{"formula": "PtCaBaO3", "sg": "C2/m, #12", "xc": "r²SCAN", "K/G": 2.11, "longitudinal acoustic velocity [km/s]": 4.89, "transverse elastic wave velocity vt [km/s]": 2.63, "average acoustic velocity [km/s]": 2.94, "T_Debye [K]": 351, "amorphous limit of the lattice thermal conductivity [W/(m·K)]": 0.91}
{"formula": "PdNi6Y12", "sg": "Im-3, #204", "xc": "r²SCAN", "average net Bader charge per Y atom [e]": 1.23, "average net Bader charge per Ni atom [e]": -1.82, "average net Bader charge per Pd atom [e]": -2.50}
{"formula": "Ag3As2O8", "sg": "P1, #1", "xc": "r2SCAN shifted to the HSE06 gap", "RI at 589 nm (vibration direction 3° from a)": 2.83, "refractive index at 18° from [001] at a wavelength of 589 nm": 2.81, "n(589 nm) at 23° from the b axis": 3.25}
{"formula": "C8H7NO6", "sg": "P21/m", "xc": "r2SCAN+rVV10", "n(N 2p) per atom summed over filled states": 3.3, "DOS-weighted average of E − E_VBM over occupied N 2p states [eV]": -6.35}
{"formula": "ZnTi5Sb2", "sg": "I4/mcm, #140", "xc": "r²SCAN", "elastic stiffness constant C11 [GPa]": 248, "elastic stiffness constant C12 [GPa]": 92.9, "elastic stiffness constant C13 [GPa]": 62.6, "elastic stiffness constant C33 [GPa]": 212, "elastic stiffness constant C44 [GPa]": 57.4, "elastic stiffness constant C66 [GPa]": 85.9}
{"formula": "MnThSe3", "sg": "Cmcm", "xc": "r²SCAN", "effective mass of electrons [mₑ]": 1.10}
{"formula": "Ga2HgSe2", "sg": "R-3m, #166", "xc": "r2SCAN+rVV10", "effective mass of conduction electrons within the a–b plane [mₑ]": 0.28, "conduction-band effective mass along c [mₑ]": 0.31}
{"formula": "ScLaRb2S4", "sg": "P2/m, #10", "xc": "r2SCAN+rVV10", "n(S 3p) per atom summed over filled states": 5.0, "DOS-weighted average of E − E_VBM over occupied S 3p states [eV]": -1.39}
{"formula": "HfNiF6", "sg": "R-3, #148", "xc": "r2SCAN+U", "average atomic basin volume of nickel from Bader analysis [Å^3]": 8.7, "average atomic basin volume of hafnium from Bader analysis [Å^3]": 9.8, "average atomic basin volume of fluorine from Bader analysis [Å^3]": 15.4}
{"formula": "TlBiCdCl6", "sg": "P-31c", "xc": "r2SCAN shifted to the HSE06 gap + SOC", "real part of the refractive index at 589 nm with the electric field perpendicular to c": 2.08, "refractive index n in the crystallographic c direction at λ = 589 nm": 2.07}
{"formula": "CdBeSe2", "sg": "P-4m2", "xc": "r2SCAN + SOC", "spin-orbit-induced spin splitting in the valence band [meV]": 0.00, "spin-orbit-induced spin splitting in the conduction band [meV]": 0.00, "conduction-band spin-splitting constant α [eV Å]": 0.06}
{"formula": "Ag2Te4O11", "sg": "P-1", "xc": "r²SCAN", "cell volume per atom [A^3/atom]": 13.2}